{"formula": "PtAuPb2", "sg": "P-3m1, No. 164", "xc": "SCAN+rVV10", "cell volume per atom [A^3/atom]": 23.1}